Simulation summary

We ran transition-state theory on r2SCAN+rVV10 on the reaction Ru(tmm)(CO)3 → Ru(tmm)(CO)2* + CO (Ru(tmm)(CO)3 = tricarbonyl(trimethylenemethane)ruthenium) on amorphous HfO2 with no terminating surface groups (1.19 nm² surface unit cell, gas-phase pressure of 10 Pa) (remark: this method missed its lab check on sticking probabilities; one patch of a glass that a learned potential made) and found that its log10 of the reverse rate constant in s⁻¹ at 250 °C is 5.2 and its log10 γ (γ = reaction probability per collision) at 250 °C is -7.0.

When the reaction [C4H9S]* + MoCl5 → Cl* + [C4H9S]MoCl4 at a full inhibitor layer of butanethiol (bound by BuSH → C4H9S* + ½ H2; 5.0 per nm²) on 0.50 ML O/Mo(110) in the (2×1) phase (3-fold hollow sites) (1.82 nm² surface unit cell, gas-phase pressure of 10 Pa) is calculated with transition-state theory on r2SCAN+rVV10 (remark: not checked against measurements; an unconfirmed saddle; each molecule is taken to wait as the bound ion; with estimated vibrations), the log10 of the reverse rate constant in s⁻¹ at 400 °C is 1.8 and the log10 γ (γ = reaction probability per collision) at 400 °C is -3.4.

We ran transition-state theory on rev-vdW-DF2//r2SCAN+rVV10 on the reaction [C6H9]* + RuO4 → [C6H9]O2RuO2* at a full inhibitor layer of 1-hexyne (bound by BuCCH → C6H9* + ½ H2; 5.6 per nm²) on bare TiN(100) (1.78 nm² cell, gas at 10 Pa) (remark: not checked against measurements; from a constrained structure, not a true saddle; its electronic state is in doubt; other bonds change too; the rate leaves out the wait in a deeper state, so may be far too fast; the top may be a constrained point on the way into the layer; with estimated vibrations) and found that its log10 of the reverse rate constant in s⁻¹ at 250 °C is -37.2 and its log10 γ (γ = reaction probability per collision) at 250 °C is -1.6.

We ran transition-state theory on r2SCAN+rVV10 on the reaction Hf(NMe2)4 → C8H23HfN4* + H* (by C-H scission; Hf(NMe2)4 = tetrakis(dimethylamido)hafnium) at a full inhibitor layer of 3-hexyne (bound by hexyne → C6H9* + H*; 2.6 per nm²) on clean C54-TiSi2(001) (1.57 nm² surface unit cell, gas-phase pressure of 10 Pa) (remark: not checked against measurements; a product has no bond to the surface, and might desorb; the slab has a lower form; with estimated vibrations) and found that its log10 of the reverse rate constant in s⁻¹ at 250 °C is 9.4.

When the reaction RuO4 → RuO3* + O* at a full inhibitor layer of 1-octanethiol (bound by OctSH → C8H17S* + ½ H2; 5.7 per nm²) on bare Ru(0001) (1.57 nm² cell, gas at 10 Pa) is calculated with transition-state theory on rev-vdW-DF2//r2SCAN+rVV10 (remark: not checked against measurements; from a constrained structure, not a true saddle; other bonds change too; the inhibitors move aside, over an unknown barrier; the rate leaves out the wait in a deeper state, so may be far too fast; the top may be a constrained point on the way into the layer; with estimated vibrations), the log10 of the reverse rate constant in s⁻¹ at 250 °C is -16.6.

When the reaction Ru(tmm)(CO)3 → RuC7H6O3* (in which the surface's O-H bond parts; Ru(tmm)(CO)3 = tricarbonyl(trimethylenemethane)ruthenium) on (0001) facet of hexagonal La2O3 bearing 10.0 hydroxyl (OH) groups per square nanometer (1.20 nm² surface unit cell, gas-phase pressure of 10 Pa) is calculated with transition-state theory on HSE06-D3(BJ)//r2SCAN+rVV10 (remark: r2SCAN+rVV10 missed its lab check on sticking probabilities; the slab has a lower form; the surface has many forms, and lower ones may exist), the log10 of the reverse rate constant in s⁻¹ at 250 °C is 2.2.

We ran transition-state theory on rev-vdW-DF2//r2SCAN+rVV10 on the reaction HfI4 → HfI3* + I* at a full inhibitor layer of aniline (bound by aniline → C6H6N* + ½ H2; 2.7 per nm²), less one molecule per cell, on bare W(110) (1.48 nm² cell, gas at 10 Pa) (remark: not checked against measurements; other bonds change too; with estimated vibrations) and found that its log10 of the reverse rate constant in s⁻¹ at 250 °C is -0.8.

When the reaction O-[C10H23Si]* + HfCp(NMe2)3 → O-Hf(C5H5)(NMe2)2* + [C10H23Si]NMe2 (HfCp(NMe2)3 = (cyclopentadienyl)tris(dimethylamido)hafnium) at a full inhibitor layer of (dimethylamino)dimethyl(octyl)silane (bound by SiMe2(nOct)(NMe2) + H* → SiC10H23* + C2H7N; 2.8 per nm²) on a-SiO2 with an OH site density of 4.1 sites/nm² (1.45 nm² surface unit cell, gas-phase pressure of 10 Pa) is calculated with transition-state theory on HSE06-D3(BJ)//r2SCAN+rVV10 (remark: not checked against measurements; a higher saddle may lie on the way; a spectator ligand has slipped on or left its metal; an unconfirmed saddle; one patch of a glass that a learned potential made; the slab has a lower form; with estimated vibrations), the log10 of the reverse rate constant in s⁻¹ at 250 °C is 8.4.

When the reaction Ru(dmbd)(CO)3 → C9H9O3Ru* + H* (by C-H scission, on the surface's metal atoms; Ru(dmbd)(CO)3 = tricarbonyl(2,3-dimethylbutadiene)ruthenium) on bare TaN(100) (cubic, distorted) (1.54 nm² surface unit cell, gas-phase pressure of 10 Pa) is calculated with transition-state theory on optB88-vdW//r2SCAN+rVV10 (remark: r2SCAN+rVV10 missed its lab check on sticking probabilities; a structure isn't fully relaxed; its electronic state is in doubt; other bonds change too; the ideal slab's distortion is peculiar to this cell; with estimated vibrations), the log10 of the reverse rate constant in s⁻¹ at 250 °C is 4.6 and the log10 γ (γ = reaction probability per collision) at 250 °C is 0.0.

When the reaction Ru(EtCp)2 → C14H17Ru* + H* (by C-H scission; Ru(EtCp)2 = bis(ethylcyclopentadienyl)ruthenium) at a full inhibitor layer of bis(dimethylamino)dimethylsilane (bound by SiMe2(NMe2)2 + H* → SiC4H12N* + C2H7N; 2.0 per nm²), less one molecule per cell, on native oxide of molybdenum, modeled as amorphous MoO3 with 4.1 OH per nm² (1.46 nm² surface unit cell, gas-phase pressure of 10 Pa) is calculated with transition-state theory on r2SCAN+rVV10 (remark: not checked against measurements; from a constrained structure, not a true saddle; one patch of a glass that a learned potential made; with estimated vibrations), the log10 of the reverse rate constant in s⁻¹ at 250 °C is 4.7.

We ran transition-state theory on HSE06-D3(BJ)//r2SCAN+rVV10 on the reaction Ru(tmm)(CO)3 → Ru(tmm)(CO)2* + CO (Ru(tmm)(CO)3 = tricarbonyl(trimethylenemethane)ruthenium) at a full inhibitor layer of butylphosphonic acid (bound by BuPO3H2 → PC4H10O3* + H*; 2.8 per nm²), less one molecule per cell, on (0001) surface of wurtzite CoO bearing 5.7 bridging OH groups per square nanometre, representing cobalt native oxide (1.40 nm² surface unit cell, gas-phase pressure of 10 Pa) (remark: not checked against measurements; a product has no bond to the surface, and might desorb; an unconfirmed saddle; with estimated vibrations) and found that its log10 of the reverse rate constant in s⁻¹ at 250 °C is 9.6.

We ran transition-state theory on optB88-vdW//r2SCAN+rVV10 on the reaction MoH2(C5H5)* + H2 → MoH3(C5H5)* + H* (with that H on an atom that held the fragment) on amorphous WO3 with 4.1 OH per nm² (a model of tungsten's native oxide), carrying the product of O-H* + MoCp2H2 → O-MoH2(C5H5)* + CpH (1.46 nm² surface unit cell, gas-phase pressure of 10 Pa) (remark: not checked against measurements; a higher saddle may lie on the way; an unconfirmed saddle; its electronic state is in doubt; one patch of a glass that a learned potential made) and found that its log10 of the reverse rate constant in s⁻¹ at 250 °C is 4.8.

We ran transition-state theory on rev-vdW-DF2//r2SCAN+rVV10 on the reaction C4H9S* + H2 → BuSH + H* at a full inhibitor layer of butanethiol (bound by BuSH → C4H9S* + ½ H2; 6.1 per nm²) on clean (0001) facet of Co (1.47 nm² surface unit cell, gas-phase pressure of 10 Pa) (remark: r2SCAN+rVV10 missed its lab check on layers' densities and losses; a higher saddle may lie on the way; a lower path may exist; the saddle may be that of another motion) and found that its log10 of the reverse rate constant in s⁻¹ at 250 °C is 8.2 and its log10 γ (γ = reaction probability per collision) at 250 °C is -13.3.

We ran transition-state theory on optB88-vdW//r2SCAN+rVV10 on the reaction C4H9S* → C4H9* + S* at a full inhibitor layer of butanethiol (bound by BuSH → C4H9S* + ½ H2; 5.6 per nm²) on clean (110) facet of Cu (1.08 nm² supercell) (remark: r2SCAN+rVV10 missed its lab check on layers' densities and losses; a surface atom is also pulled from its site; other bonds change too; the products may lie far above their lowest places; with estimated vibrations) and found that its log10 of the reverse rate constant in s⁻¹ at 250 °C is 4.9.

When the reaction C10H23OSi* + H2 → C10H24OSi + H* at a full inhibitor layer of (dimethylamino)dimethyl(octyl)silane (bound by SiMe2(nOct)(NMe2) + H* → SiC10H23* + C2H7N; 2.7 per nm²) on a-Al2O3 with an OH site density of 7.2 sites/nm² (1.11 nm² surface unit cell, gas-phase pressure of 10 Pa) is calculated with transition-state theory on HSE06-D3(BJ)//r2SCAN+rVV10 (remark: r2SCAN+rVV10 missed its lab check on layers' densities and losses; crowded by its periodic images; one patch of a glass that a learned potential made; the slab has a lower form), the log10 of the reverse rate constant in s⁻¹ at 250 °C is 12.0 and the log10 γ (γ = reaction probability per collision) at 250 °C is -19.3.

We ran transition-state theory on r2SCAN+rVV10 on the reaction Ru(EtCp)(NC4H4) → C11H12NRu* + H* (by C-H scission; Ru(EtCp)(NC4H4) = (ethylcyclopentadienyl)(pyrrolyl)ruthenium) on clean (111) facet of Pt (1.07 nm² surface unit cell, gas-phase pressure of 10 Pa) (remark: this method missed its lab check on sticking probabilities; a lower, reacted state exists; its electronic state is in doubt) and found that its log10 of the reverse rate constant in s⁻¹ at 250 °C is 5.6 and its log10 γ (γ = reaction probability per collision) at 250 °C is 0.0.

We ran transition-state theory on ωB97M-V//r2SCAN+rVV10 on the reaction Mo(cht)(CO)2* + H2 → MoH(CO)2(cht·H)* (and then MoC9H10O2 leaves to the gas) on Si(100)-(2×1), with one H on each dimer atom, carrying the product of Mo(cht)(CO)3 → Mo(cht)(CO)2* + CO (1.18 nm² surface unit cell, gas-phase pressure of 10 Pa) (remark: not checked against measurements; with estimated vibrations) and found that its log10 of the reverse rate constant in s⁻¹ at 250 °C is 5.8.

We ran transition-state theory on r2SCAN+rVV10 on the reaction RuCp2 → C10H9Ru* + H* (by C-H scission; RuCp2 = bis(cyclopentadienyl)ruthenium) on bare NiSi(010), in the setting Pnma, whose b is the shortest axis (1.13 nm² cell, gas at 10 Pa) (remark: this method missed its lab check on sticking probabilities; a higher saddle may lie on the way; crowded by its periodic images; the slab has a lower form; with estimated vibrations) and found that its log10 of the reverse rate constant in s⁻¹ at 250 °C is 3.9 and its log10 γ (γ = reaction probability per collision) at 250 °C is 0.0.

We ran transition-state theory on rev-vdW-DF2//r2SCAN+rVV10 on the reaction Mo(PhEt)2 → Mo(PhEt)* + PhEt (Mo(PhEt)2 = bis(ethylbenzene)molybdenum) on (0001) face of 4H-SiC with a single OH on every outermost silicon (0.98 nm² surface unit cell, gas-phase pressure of 10 Pa) (remark: this method missed its lab check on sticking probabilities; a lower path may exist; crowded by its periodic images; on the hexagonally stacked one of this polytype's two terraces; the path was followed in a higher electronic state; the saddle covers only part of the step; the saddle may be that of another motion) and found that its log10 of the reverse rate constant in s⁻¹ at 250 °C is 2.8 and its log10 γ (γ = reaction probability per collision) at 250 °C is -21.0.

When the reaction Ru(EtCp)2 → C14H17Ru* + H* (by C-H scission; Ru(EtCp)2 = bis(ethylcyclopentadienyl)ruthenium) at a full inhibitor layer of aniline (bound by aniline → C6H6N* + ½ H2; 4.3 per nm²), less one molecule per cell, on NiAl (110), bare (0.92 nm² surface unit cell, gas-phase pressure of 10 Pa) is calculated with transition-state theory on r2SCAN+rVV10 (remark: not checked against measurements; with estimated vibrations), the log10 of the reverse rate constant in s⁻¹ at 250 °C is 1.2 and the log10 γ (γ = reaction probability per collision) at 250 °C is -14.7.

We ran transition-state theory on ωB97M-V//r2SCAN+rVV10 on the reaction NH2* + HexSH → C6H13S* + NH3 (HexSH = hexanethiol) on amorphous Si3N4 with 4.3 NH2 and 4.3 NH per nm² (1.16 nm² cell, gas at 10 Pa) (remark: r2SCAN+rVV10 missed its lab check on sticking probabilities; its edge-sharing tetrahedra may be unusually reactive; one patch of a glass that a learned potential made; the slab has a lower form) and found that its log10 of the reverse rate constant in s⁻¹ at 250 °C is 0.8.